Computed values

Zr6Cu3P8 (R-3m)
functional: DFT (r2SCAN)
volume: 17.5 Å³ per atom